{"formula": "initially bare Si(100), with buckled dimers (p(2×2)), after adsorbing 5.1 I per nm²", "case": "1.18 nm² cell", "xc": "r²SCAN+rVV10", "remark": "from a provisional projection", "bond-averaged I-Si ICOHP for added I atoms with Si coordination number 1 [eV]": -5.55, "ICOBI_avg (I–Si) for added I with 1 I–Si bonds": 0.97}
{"formula": "4H-SiC(0001):H (1 ML H on the top Si layer) after substitution of 1.0 H nm⁻² by I", "case": "lateral cell area of 0.98 nm²", "xc": "r²SCAN+rVV10", "remark": "from a provisional projection; on the hexagonally stacked one of this polytype's two terraces", "bond-averaged I-Si ICOHP for added I atoms with Si coordination number 1 [eV]": -5.38, "ICOBI_avg (I–Si) for added I with 1 I–Si bonds": 0.89}